Q: What does optB86b-vdW give for cubic Na₄Ca₄AsP₃ (space group No. 215)?
A: The formation energy per atom is -0.88 eV/atom.

Q: What does PBEsol give for BaCaPd4Zn4 (space group Cmmm)?
A: The density of states within about 0.4 eV of the Fermi energy is 0.379 states/eV per atom, the Voigt–Reuss–Hill shear modulus is 19.36 GPa, the polycrystalline Young's modulus (Hill) is 53.74 GPa, the highest phonon frequency at q = 0 for the cell used in the calculation is 208.1 cm^-1, the ΔE_mix vs. I4/mmm CaPd₂Zn₂ and I4/mmm BaPd₂Zn₂ is 13.82 meV per atom and the Poisson's ratio (Voigt–Reuss–Hill average) is 0.388.

Task: estimate the r2SCAN+D3(BJ) result for monoclinic TaOBr₂I (space group No. 12).
Answer: density 5.721 g/cm³, ⟨d_NN⟩ 2.326 Å, lattice parameter a 14.04 Å, lattice parameter b 3.835 Å, lattice parameter c 12.10 Å and conventional unit cell angle β 120.5 degrees

Task: estimate the r²SCAN result for tetragonal Nb₃Ru₄Cu (space group No. 139).
Answer: calculated energy gap 0.00 eV

Q: What does evGW0@r2SCAN give for monoclinic Cu₂HgSiSe₃S (space group No. 8)?
A: The calculated energy gap is 0.73 eV.

Q: What does HSE06 give for ZrMn2O6 (space group P-31m) (on the lattice of TiMn2O6)?
A: The largest single-site spin moment (m_max) is 2.628 μ_B.

Q: What does r²SCAN give for Al2In2PAsSb2 (space group Cm) (-1% uniaxial strain along [100])?
A: The lowest zone-center optical phonon frequency (negative if imaginary) is 38.59 cm^-1.

Q: What does HISS+SOC give for cubic AgCuSi (space group No. 216)?
A: The density of states within about 0.2 eV of the Fermi energy is 0.304 states/eV per atom and the average band velocity magnitude at E_F is 13.38 10⁵ m/s.

Task: estimate the vdW-DF-C09 result for monoclinic La₃PS₂ (space group No. 12).
Answer: density of states within about 0.4 eV of the Fermi energy 0.458 states/eV per atom

Task: estimate the r²SCAN result for CaNi2Al (space group R-3m).
Answer: density 4.237 g/cm³, ⟨d_NN⟩ 2.494 Å, lattice parameter a 4.111 Å, lattice parameter c 14.81 Å and Al-site bond length averaged over the 6 nearest neighbours 2.395 Å

Q: What does r²SCAN give for Mg5CdO6 (space group P2/m)?
A: The Cd-site bond length averaged over the 6 nearest neighbours is 2.272 Å.

Task: estimate the r2SCAN+rVV10 result for monoclinic VNiSi (space group No. 12).
Answer: cell volume per atom 12.0 Å³/atom

Q: What does r2SCAN+D3(BJ)-ATM give for AgAlO2 (space group I-42d)?
A: The formation energy per atom is -2.11 eV/atom.

Task: estimate the HSE06 result for tetragonal YNi₂Zn₄ (space group No. 139).
Answer: cell volume per atom 14.8 Å³/atom

Q: What does r²SCAN give for Cs2SrI3Cl (space group Immm) (remark: doubtful)?
A: The harmonic mean of the directional hole effective masses is 1.896 mₑ.

Q: What does PBEsol give for orthorhombic TiNbGaAl (space group No. 47) ((100) plane strained biaxially by +1%)?
A: The lowest zone-center optical phonon frequency (negative if imaginary) is 168.8 cm^-1.